Simulation summary

L12 MnPd3 (space group Pm-3m)
functional: DFT-PBEsol
density ρ: 10.83 g cm⁻³
⟨dNN⟩: 2.727 angstrom
lattice constant a: 3.857 angstrom
avg. NN distance at the Pd site (12 neighbors): 2.727 angstrom

TiTa (space group Cmmm, No. 65), -0.5% isotropic strain within the (010) plane
functional: DFT-PBE
maximum first-shell Ti–neighbour separation r_max: 2.849 angstrom
strain component in the direction normal to (010): 0.556 %

CoCu2 (space group I4/mmm, No. 139)
functional: DFT-PBEsol
V/N: 11.1 Å³ per atom

half-Heusler NbCoSb, +1.6% isotropic strain within the (001) plane
functional: DFT-PBEsol
mean Fermi speed: 2.021 10⁵ m/s
E_strained − E_unstrained: 8.086 meV/atom
mean biaxial stress (tension positive): 4.729 GPa

Ru2Cr4O11 (space group C2/m)
functional: PBE+U
V/N: 11.0 Å³ per atom

Ta2Si4C5 (space group R-3m)
functional: optB88-vdW
DOS near EF (about ±0.4 eV): 0.181 states/eV per atom

Al3Sb2Bi (space group I-4m2, No. 119)
functional: optB88-vdW
hole conductivity effective mass (directional harmonic mean): 0.097 m_e
Hill-averaged shear modulus GH: 26.67 GPa
modulus of elasticity (Hill average): 67.00 GPa
elastic modulus C11: 86.34 GPa
elastic modulus C12: 17.66 GPa

TmNiGa (space group Pnma, No. 62)
functional: DFT-PBE
V/N: 17.4 Å³ per atom

Hf3Se5Te, sheet, +0.8% uniaxial strain along the shortest lattice vector
functional: DFT-PBE
E_vac − E_CBM: 4.87 eV

In3Al2NSb4 (space group R3m, No. 160)
functional: BLYP
DOS near EF (about ±0.2 eV): 0.175 states/eV per atom

YCrTeO6 (space group P-31c, No. 163)
functional: PBE+U
largest on-site spin moment: 2.920 μB

marshite (CuI), +1% isotropic strain within the (111) plane
functional: DFT-PBE
density ρ: 5.478 g cm⁻³
maximum first-shell I–neighbour separation r_max: 2.659 angstrom
measured: unstrained CuI (marshite, F-43m): density = 5.67 g/cm³

MnPdTe2 (space group P-3m1)
functional: DFT-PBE
DOS near EF (about ±0.2 eV): 0.511 states/eV per atom
DOS spin polarization near EF: 17.48 %
largest on-site spin moment: 3.420 μB

BaCaNb2O6 (space group P4/mmm, No. 123)
functional: DFT-PBE
enthalpy of formation: -2.78 eV/atom

KScSn2O6 (space group P4/mmm)
functional: DFT-PBEsol
V/N: 12.7 Å³ per atom

K2CuBiBr6 (space group Fm-3m, No. 225)
functional: r2SCAN+D3(BJ)
hole conductivity effective mass (directional harmonic mean): 0.427 m_e

Mg4SSeTe2 (space group R3m)
functional: PET-OMAD-S (machine-learned potential)
Hill-averaged shear modulus GH: 13.33 GPa
modulus of elasticity (Hill average): 36.09 GPa
elastic modulus C11: 62.25 GPa
elastic modulus C12: 33.06 GPa
elastic modulus C13: 27.05 GPa
elastic modulus C33: 71.30 GPa

CaCd2As2 (space group P-3m1, No. 164)
functional: B3LYP
calculated band-gap energy: 1.52 eV

Sn3Ge3Si2 (space group P3m1, No. 156)
functional: PET-OMat-S (machine-learned potential)
Hill-averaged shear modulus GH: 27.61 GPa
modulus of elasticity (Hill average): 69.71 GPa
elastic modulus C11: 83.27 GPa
elastic modulus C12: 27.46 GPa
elastic modulus C13: 29.37 GPa
elastic modulus C33: 103.8 GPa

NiZnO2 (space group P1)
functional: CHGNet 0.3.0 (machine-learned potential)
remark: doubtful: it relaxed to a cell whose proportions differ from the given one's by over 8%
Debye temperature ΘD from the average sound velocity: 305.3 K

TaCr2 (space group P63/mmc), at 5 GPa
functional: DFT-PBEsol
remark: without LO-TO splitting
highest optical phonon frequency at Γ: 410 cm-1

GaPb3 (space group Fm-3m)
functional: DFT-PBEsol
DOS near EF (about ±0.2 eV): 0.634 states/eV per atom

WO3 (space group Pm-3m, No. 221)
functional: DFT-PBEsol
B0: 247 GPa
measured: WO3 (P21/c): bulk modulus = 27 GPa

C3Si (space group P-4m2, No. 115)
functional: DFT-PBEsol
static dielectric constant ε0: 8.8